Computed values

DFT (r2SCAN) gives MgTaFe$_4$ intermetallic (F$\bar{4}$3m, no. 216) a R at λ = 450 nm of 52 %, a R at λ = 550 nm of 60 %, a R at λ = 633 nm of 56 % and a R at λ = 650 nm of 56 %. DFT (r2SCAN) gives yttrium iron boride (Y$_3$FeB$_7$) (Cmcm, no. 63) an average net Bader charge per Y atom of 1.63 e, an average net Bader charge per Fe atom of 0.36 e and an average net Bader charge per B atom of -0.75 e.